Calculated properties

Crystal	Space group	Case	Method	Result
HfWMo2N4	P3m1, No. 156	under 2.5 GPa pressure	r²SCAN	length of lattice vector a 2.885 Å; c lattice constant 11.50 Å; mass per unit volume 12.23 g cm⁻³; average nearest-neighbor distance 2.186 Å; min. W–1NN distance 2.178 Å; largest W–ligand distance in the first coordination shell 2.188 Å
NbWS3Se	P3m1, No. 156	+2% axial strain in the [11-20] direction	optB86b-vdW	average DOS within approximately ±0.2 eV of the Fermi level 0.455 states/eV per atom